{"compound": "4H-carborundum", "system": "Gd-for-C substitution, 4H structure, Gd displaced from the quasi-cubic C site on relaxation, defect charge +2, 1 unpaired spin, no electron-phonon scattering, orientational average", "method": "PBEsol (partly with r2SCAN force constants) + T-matrix and Boltzmann transport", "remark": "the same calculation in r2SCAN missed its lab check on dopants that give free carriers; the defect's scattering is probably a little low; leaves out scattering by the defect's spin or reorientation; may not be converged in the phonon mesh; from a small supercell, whose images affect the defect strongly; rough, as its distortion may be an artifact of one k-point", "300 K lattice thermal conductivity at a defect density of 1E17 cm-3 [W/m-K]": 418, "lattice component of the thermal conductivity at 300 K with 1 × 10¹⁸ defects per cm³ [W/m-K]": 375, "phononic thermal conductivity at 300 K with 1 × 10¹⁹ defects per cubic centimetre [W/m-K]": 230, "lattice thermal conductivity (LTC) with 1 × 10^20 defects/cm^3 at T = 300 K [W/m-K]": 77.0}